Relaxed structures from a DFT study of V on Si's site at the perfect screw dislocation in SiC (F-43m)

They can include metastable forms and reference structures, such as a clean host or a free molecule. Learned potentials proposed many of the starting structures, and made any amorphous part.

The defect in the dipole's cell (C288Si287V, charge -1, net moment 2 μB), relaxed in r2SCAN:
576
Lattice="16.3671 -15.1168 1.5399 15.8743 15.1168 -1.5401 0 0 12.3218" pbc="T T T"
Si 23.152 7.869 -0.742
C 10.641 7.187 -0.569
C 21.359 7.275 -0.585
Si 10.643 5.307 -0.52
Si 12.421 7.831 -0.462
Si 19.55 10.424 -0.455
C 14.236 4.706 -0.381
C 19.58 4.759 -0.434
Si 16.011 5.355 -0.374
C 16.001 7.242 -0.407
Si 17.779 7.889 -0.435
C 12.42 9.713 -0.431
C 17.771 9.778 -0.393
Si 14.191 10.364 -0.36
Si 14.264 2.82 -0.273
C 14.176 12.248 -0.245
Si 15.934 12.908 -0.215
C 10.922 -0.393 0.047
Si 31.334 0.302 0.029
Si 23.104 0.397 -0.018
C 15.88 14.794 -0.02
Si 4.422 0.369 0.07
Si 10.876 -2.282 0.294
Si 21.503 -2.179 0.331
C 4.374 2.248 0.297
Si 27.683 2.774 0.335
C 25.905 2.112 0.427
C 9.127 -2.991 0.523
Si 6.147 2.871 0.501
C 23.392 -5.359 0.641
Si 9.093 -4.819 0.602
C 6.143 4.755 0.578
Si 24.062 5.341 0.702
C 24.064 7.231 0.743
C 7.283 -5.363 0.844
Si 7.938 5.346 0.809
C 7.942 7.232 0.761
Si 25.181 -4.749 0.89
C 25.174 -2.882 0.891
C 22.26 4.779 0.927
Si 9.736 7.839 0.925
Si 22.259 2.912 1.007
Si 20.463 7.905 0.992
C 20.46 9.797 1.039
Si 5.421 -2.137 1.147
C 8.27 -0.462 1.121
C 9.805 2.144 1.073
C 11.553 4.683 1.065
Si 13.332 5.327 1.134
Si 18.686 5.38 1.115
C 13.323 7.212 1.097
C 18.68 7.269 1.088
Si 15.1 7.86 1.134
Si 11.514 10.349 1.095
C 3.65 -2.8 1.205
Si 26.918 -2.273 1.229
C 20.491 2.248 1.215
Si 11.577 2.796 1.176
C 16.91 4.734 1.175
C 15.091 9.745 1.172
Si 16.864 10.396 1.174
C 15.165 2.192 1.305
Si 16.933 2.846 1.282
C 16.839 12.282 1.288
C 26.821 -0.389 1.492
C 18.75 -0.296 1.529
Si 9.947 0.267 1.46
Si 15.226 0.305 1.507
Si 20.492 0.356 1.454
C 13.473 -0.353 1.554
C 5.318 -0.256 1.577
Si 1.75 0.338 1.554
Si 28.634 0.269 1.567
Si 13.517 -2.238 1.743
C 15.409 -12.927 1.754
Si 17.174 -12.27 1.774
C 11.752 -2.89 1.85
C 17.073 -2.837 1.757
Si 18.84 -2.182 1.762
C 28.598 2.157 1.82
Si 3.475 2.876 1.84
C 17.152 -10.384 1.878
Si 13.572 -9.799 1.919
Si 18.927 -9.737 1.937
Si 15.343 -7.261 1.917
C 15.33 -5.374 1.878
Si 17.106 -4.724 1.872
C 22.368 -2.827 1.924
C 11.791 -10.445 1.987
C 13.564 -7.909 1.955
C 18.919 -7.855 1.96
C 20.687 -5.337 1.998
Si 11.762 -4.775 1.957
Si 8.18 -2.25 2.01
Si 9.983 -7.289 2.124
Si 20.701 -7.213 2.053
C 9.984 -5.409 2.122
Si 22.479 -4.686 2.103
Si 6.998 0.446 2.105
C 7.054 2.309 2.094
Si 24.981 2.796 2.113
C 24.979 4.693 2.17
Si 23.156 7.876 2.337
Si 6.376 -4.697 2.447
C 8.859 4.699 2.424
C 26.106 -5.403 2.46
C 6.385 -2.794 2.541
V 24.218 -2.165 2.526
C 23.173 2.296 2.5
Si 8.86 2.808 2.49
Si 21.365 5.388 2.508
C 10.638 7.206 2.511
C 21.363 7.275 2.498
Si 23.141 0.409 2.569
C 19.584 4.759 2.647
Si 10.646 5.32 2.559
Si 12.42 7.84 2.618
Si 17.778 7.887 2.645
C 12.414 9.724 2.65
Si 19.548 10.419 2.624
C 27.879 -2.887 2.746
C 14.233 4.701 2.699
Si 16.009 5.352 2.706
C 16 7.239 2.673
C 17.77 9.775 2.686
Si 14.187 10.37 2.721
Si 2.727 -2.176 2.811
C 12.482 2.158 2.78
C 17.832 2.223 2.842
Si 14.257 2.813 2.808
Si 19.601 2.872 2.754
C 14.168 12.257 2.836
Si 29.635 -2.238 2.85
Si 15.93 12.911 2.866
C 29.592 -0.351 3.049
C 21.423 -0.257 3.015
Si 12.535 0.278 3.043
Si 17.877 0.335 3.039
C 10.731 -0.377 3.131
C 2.631 -0.293 3.06
C 16.127 -0.323 3.074
Si 31.342 0.306 3.089
Si 4.365 0.36 3.142
C 15.869 14.798 3.064
Si 26.05 0.272 3.191
C 18.077 -12.892 3.292
Si 14.498 -12.306 3.328
C 14.416 -2.867 3.298
Si 16.18 -2.209 3.265
C 14.476 -10.415 3.435
Si 16.253 -9.765 3.427
C 18.01 -5.341 3.439
Si 14.437 -4.753 3.41
C 19.753 -2.805 3.371
Si 10.833 -2.253 3.374
Si 21.532 -2.141 3.384
C 4.373 2.251 3.378
Si 27.701 2.802 3.426
C 19.829 -10.357 3.485
C 16.243 -7.877 3.458
Si 12.668 -7.287 3.513
Si 18.023 -7.229 3.483
C 12.664 -5.402 3.482
Si 19.794 -4.696 3.492
C 25.94 2.168 3.535
Si 10.893 -9.811 3.575
Si 21.61 -9.721 3.622
C 10.888 -7.926 3.619
C 21.609 -7.841 3.627
C 9.045 -2.82 3.599
Si 6.137 2.927 3.591
C 23.407 -5.342 3.72
Si 9.064 -4.745 3.68
C 24.392 -0.358 3.659
C 6.14 4.786 3.665
Si 23.403 -7.227 3.781
Si 24.06 5.337 3.781
C 7.944 7.239 3.843
C 24.063 7.229 3.82
C 7.279 -5.346 3.925
Si 7.942 5.354 3.89
Si 25.221 -4.765 3.971
C 22.266 4.752 4.014
Si 9.738 7.839 4.021
C 25.315 -2.96 4.124
Si 22.274 2.861 4.096
C 11.547 4.673 4.144
Si 20.459 7.903 4.072
C 20.453 9.79 4.12
Si 5.422 -2.158 4.224
C 9.786 2.117 4.175
Si 13.329 5.322 4.213
Si 18.685 5.379 4.195
C 13.322 7.21 4.174
C 18.678 7.266 4.168
Si 15.1 7.859 4.213
Si 11.517 10.346 4.188
C 3.65 -2.811 4.283
Si 27.01 -2.272 4.321
C 20.497 2.246 4.298
Si 11.567 2.781 4.263
C 16.909 4.734 4.255
C 15.092 9.746 4.25
Si 16.866 10.398 4.253
C 15.165 2.191 4.382
Si 16.933 2.847 4.36
C 16.842 12.286 4.366
Si 20.546 0.363 4.526
C 13.471 -0.356 4.601
C 27.056 -0.378 4.585
C 5.26 -0.291 4.634
C 18.78 -0.288 4.61
Si 1.749 0.339 4.644
Si 15.222 0.304 4.569
Si 28.742 0.284 4.648
Si 6.979 0.419 4.621
Si 9.901 0.242 4.718
C 15.412 -12.923 4.831
C 17.082 -2.831 4.843
Si 13.513 -2.241 4.811
Si 17.177 -12.268 4.852
C 11.748 -2.896 4.907
Si 18.853 -2.173 4.852
C 28.628 2.172 4.901
Si 3.475 2.877 4.923
C 17.156 -10.381 4.957
Si 13.58 -9.787 5.002
Si 18.932 -9.733 5.017
C 13.57 -7.9 5.038
C 18.926 -7.848 5.04
Si 15.347 -7.255 4.999
C 15.336 -5.369 4.961
Si 11.761 -4.779 5.025
Si 17.113 -4.719 4.955
C 11.804 -10.425 5.073
Si 20.711 -7.207 5.132
C 20.704 -5.321 5.078
C 22.505 -2.803 5.063
Si 9.982 -7.29 5.186
C 9.981 -5.409 5.171
Si 22.499 -4.692 5.189
C 7.043 2.241 5.152
Si 24.967 2.798 5.194
Si 8.173 -2.301 5.267
C 24.412 -0.431 5.268
C 24.972 4.697 5.254
Si 23.153 7.869 5.418
Si 6.366 -4.71 5.535
Si 24.33 -2.276 5.479
C 8.85 4.691 5.502
C 26.107 -5.407 5.574
C 6.366 -2.822 5.643
C 8.263 -0.471 5.606
C 23.166 2.249 5.616
Si 8.839 2.8 5.568
Si 10.644 5.306 5.639
Si 21.362 5.393 5.579
C 10.643 7.186 5.589
C 21.36 7.274 5.575
C 19.582 4.758 5.726
Si 12.423 7.831 5.698
Si 17.78 7.889 5.725
C 12.423 9.713 5.731
Si 19.55 10.424 5.705
Si 19.599 2.871 5.832
C 14.237 4.706 5.779
Si 16.012 5.355 5.786
C 16.002 7.242 5.754
C 17.771 9.778 5.767
Si 14.193 10.365 5.802
C 27.896 -2.89 5.863
Si 2.733 -2.171 5.89
C 12.5 2.161 5.86
C 17.829 2.224 5.921
Si 14.264 2.82 5.887
C 14.183 12.25 5.92
Si 15.939 12.909 5.948
Si 29.644 -2.238 5.95
C 2.661 -0.286 6.144
C 21.383 -0.287 6.12
Si 12.617 0.278 6.12
Si 17.871 0.336 6.109
Si 26.038 0.253 6.084
C 15.884 14.796 6.143
C 10.922 -0.393 6.207
C 29.602 -0.35 6.163
C 16.111 -0.321 6.151
Si 31.346 0.307 6.189
Si 4.422 0.369 6.23
Si 23.099 0.433 6.193
Si 16.175 -2.207 6.343
C 18.076 -12.89 6.373
Si 14.513 -12.293 6.41
C 14.407 -2.862 6.378
C 14.486 -10.406 6.515
Si 16.259 -9.759 6.507
C 16.249 -7.873 6.538
C 18.017 -5.34 6.52
Si 14.434 -4.749 6.49
C 19.775 -2.808 6.452
Si 10.875 -2.281 6.454
Si 21.556 -2.154 6.495
C 4.375 2.249 6.458
Si 27.692 2.787 6.498
C 19.83 -10.355 6.567
Si 12.666 -7.281 6.594
Si 18.028 -7.225 6.564
C 12.656 -5.394 6.563
Si 19.8 -4.694 6.575
C 25.915 2.132 6.599
Si 10.889 -9.803 6.655
Si 21.609 -9.714 6.713
C 10.881 -7.911 6.7
C 21.61 -7.834 6.713
C 9.126 -2.991 6.684
Si 6.147 2.87 6.661
C 6.143 4.755 6.738
C 23.403 -5.337 6.81
Si 9.093 -4.819 6.763
Si 23.405 -7.228 6.866
Si 24.064 5.346 6.863
C 7.943 7.229 6.922
C 24.064 7.234 6.905
C 7.283 -5.363 7.005
Si 7.938 5.343 6.969
Si 25.192 -4.735 7.062
C 22.259 4.789 7.092
Si 9.739 7.828 7.083
C 25.176 -2.819 7.163
C 9.805 2.143 7.233
Si 22.261 2.929 7.171
C 11.554 4.679 7.225
C 18.68 7.269 7.249
Si 20.463 7.905 7.153
C 20.46 9.797 7.199
Si 5.421 -2.137 7.307
C 8.27 -0.462 7.281
Si 11.577 2.794 7.336
C 16.91 4.735 7.336
Si 13.332 5.325 7.294
Si 18.687 5.381 7.275
C 13.324 7.21 7.257
Si 15.101 7.859 7.295
C 15.092 9.745 7.334
Si 11.519 10.341 7.256
Si 16.865 10.396 7.335
C 3.65 -2.8 7.366
Si 26.961 -2.253 7.389
C 20.495 2.25 7.379
Si 16.933 2.847 7.442
C 15.165 2.192 7.465
C 16.84 12.282 7.452
Si 9.947 0.266 7.62
Si 20.488 0.356 7.614
C 13.472 -0.352 7.714
C 26.868 -0.373 7.652
C 5.317 -0.257 7.738
C 18.749 -0.294 7.691
Si 1.753 0.339 7.715
Si 15.225 0.306 7.668
Si 28.662 0.279 7.724
C 15.416 -12.921 7.915
Si 17.179 -12.266 7.935
C 17.081 -2.834 7.917
Si 13.516 -2.237 7.903
Si 18.852 -2.178 7.929
C 17.157 -10.379 8.039
C 15.335 -5.371 8.038
Si 17.112 -4.72 8.033
C 11.752 -2.889 8.01
C 28.607 2.164 7.982
Si 3.476 2.876 8.001
C 11.797 -10.436 8.149
Si 13.577 -9.793 8.08
Si 18.932 -9.732 8.098
C 13.567 -7.904 8.116
C 18.927 -7.845 8.122
Si 15.347 -7.257 8.077
Si 11.762 -4.773 8.117
Si 20.711 -7.204 8.216
C 20.705 -5.316 8.164
C 22.504 -2.788 8.185
Si 8.18 -2.25 8.17
Si 9.984 -7.286 8.285
C 9.984 -5.407 8.283
Si 22.5 -4.69 8.287
Si 6.997 0.445 8.266
C 7.053 2.308 8.255
Si 24.983 2.807 8.273
C 24.98 4.699 8.333
Si 23.155 7.878 8.499
C 26.109 -5.414 8.622
Si 6.376 -4.696 8.608
C 8.859 4.695 8.584
C 6.385 -2.794 8.701
Si 24.305 -2.251 8.732
Si 23.11 0.453 8.664
C 23.175 2.321 8.676
Si 8.859 2.805 8.651
Si 10.646 5.313 8.719
Si 21.363 5.394 8.672
C 10.64 7.196 8.669
C 21.362 7.278 8.66
C 19.583 4.761 8.808
C 16 7.239 8.834
Si 12.42 7.834 8.778
Si 17.778 7.887 8.806
C 12.415 9.718 8.811
C 17.77 9.774 8.848
Si 19.549 10.418 8.785
C 27.881 -2.893 8.912
C 12.481 2.158 8.941
Si 19.599 2.874 8.916
C 14.232 4.701 8.86
Si 16.009 5.352 8.867
Si 14.188 10.367 8.883
Si 2.728 -2.177 8.973
Si 29.641 -2.239 9.016
C 17.831 2.225 9.003
Si 14.257 2.813 8.969
C 14.167 12.253 8.999
Si 15.929 12.909 9.029
C 29.598 -0.352 9.212
C 2.631 -0.294 9.223
C 16.125 -0.322 9.234
C 21.43 -0.256 9.181
Si 12.534 0.278 9.204
Si 17.874 0.337 9.2
C 15.866 14.795 9.228
C 10.73 -0.377 9.292
Si 26.069 0.262 9.312
Si 31.346 0.305 9.252
Si 4.365 0.359 9.304
Si 16.177 -2.209 9.422
C 18.078 -12.891 9.453
Si 14.504 -12.301 9.489
C 14.414 -2.867 9.456
C 19.762 -2.8 9.531
Si 10.833 -2.252 9.535
C 4.372 2.249 9.539
C 14.48 -10.412 9.596
C 19.828 -10.358 9.646
Si 16.255 -9.762 9.588
C 16.245 -7.875 9.618
Si 18.025 -7.227 9.645
C 12.664 -5.401 9.642
C 18.012 -5.339 9.6
Si 14.437 -4.752 9.57
Si 21.541 -2.142 9.588
C 24.388 -0.461 9.636
Si 27.697 2.792 9.586
Si 10.894 -9.807 9.735
Si 12.669 -7.286 9.674
Si 19.795 -4.691 9.658
C 25.927 2.144 9.692
Si 21.608 -9.725 9.783
C 10.889 -7.924 9.78
C 21.606 -7.847 9.789
Si 9.064 -4.744 9.841
C 9.044 -2.82 9.76
Si 6.136 2.923 9.752
C 6.138 4.781 9.826
Si 23.4 -7.246 9.946
C 23.402 -5.365 9.891
Si 24.057 5.338 9.943
C 7.942 7.226 10.005
C 24.062 7.229 9.982
C 7.279 -5.345 10.086
Si 25.216 -4.822 10.138
Si 7.941 5.345 10.052
C 25.243 -2.995 10.203
C 22.262 4.757 10.179
Si 9.738 7.823 10.178
Si 20.459 7.904 10.235
C 9.785 2.116 10.336
Si 22.27 2.868 10.262
C 11.547 4.672 10.307
C 13.321 7.208 10.336
C 18.677 7.267 10.33
C 20.453 9.79 10.282
Si 11.51 10.335 10.348
C 3.651 -2.811 10.445
Si 5.423 -2.158 10.386
Si 11.567 2.78 10.424
C 16.908 4.734 10.416
Si 13.329 5.321 10.375
Si 18.684 5.38 10.356
Si 15.1 7.858 10.374
C 15.092 9.745 10.412
Si 16.866 10.396 10.414
Si 26.99 -2.289 10.466
C 15.164 2.191 10.543
C 20.494 2.249 10.459
Si 16.932 2.847 10.521
C 16.842 12.284 10.528
C 27.038 -0.399 10.726
Si 15.221 0.304 10.73
Si 20.544 0.366 10.69
C 13.47 -0.356 10.763
C 5.26 -0.291 10.795
C 18.777 -0.288 10.768
Si 1.747 0.337 10.807
Si 28.732 0.272 10.806
Si 6.979 0.418 10.783
Si 9.901 0.241 10.879
C 15.413 -12.924 10.992
Si 17.177 -12.27 11.014
C 17.071 -2.833 10.995
Si 13.512 -2.241 10.971
Si 18.838 -2.176 11.005
C 17.154 -10.383 11.119
C 15.332 -5.371 11.12
Si 17.107 -4.72 11.114
C 11.748 -2.896 11.067
C 28.62 2.159 11.06
Si 3.473 2.874 11.085
C 11.799 -10.434 11.233
Si 13.577 -9.792 11.163
Si 18.93 -9.737 11.178
C 13.567 -7.904 11.199
C 18.921 -7.853 11.202
Si 15.345 -7.258 11.159
C 20.693 -5.333 11.24
Si 11.76 -4.779 11.185
C 22.469 -2.824 11.232
Si 9.981 -7.291 11.348
Si 20.704 -7.216 11.295
C 9.98 -5.41 11.332
C 24.378 -0.484 11.307
C 7.043 2.24 11.314
Si 22.482 -4.711 11.358
Si 8.173 -2.301 11.428
Si 24.96 2.79 11.353
C 24.968 4.689 11.413
Si 24.289 -2.322 11.629
C 26.105 -5.429 11.725
Si 6.366 -4.71 11.697
Si 8.839 2.799 11.731
C 8.85 4.69 11.665
Si 21.36 5.393 11.743
C 6.367 -2.822 11.804
C 8.263 -0.471 11.767
C 23.164 2.23 11.77
C 27.872 -2.901 12.013
C 12.5 2.162 12.022
Si 19.596 2.872 11.994
Si 2.733 -2.171 12.052
Si 29.629 -2.245 12.108
C 17.827 2.223 12.082
Si 26.007 0.226 12.218
C 29.584 -0.359 12.325
C 2.661 -0.287 12.306
C 16.111 -0.322 12.311
C 21.377 -0.295 12.282
Si 12.618 0.278 12.282
Si 17.871 0.335 12.271
C 18.074 -12.893 12.535
C 14.404 -2.864 12.538
Si 16.171 -2.209 12.502
Si 14.507 -12.3 12.57
C 19.729 -2.817 12.592
C 14.481 -10.413 12.676
C 19.826 -10.36 12.728
Si 16.254 -9.764 12.668
C 16.242 -7.879 12.699
Si 18.021 -7.232 12.725
C 12.654 -5.397 12.723
C 18.004 -5.348 12.679
Si 14.431 -4.751 12.651
Si 19.783 -4.702 12.735
Si 10.885 -9.809 12.816
Si 12.663 -7.284 12.755
Si 21.606 -9.72 12.874
C 10.879 -7.916 12.861
C 21.604 -7.844 12.873
Si 23.398 -7.238 13.026
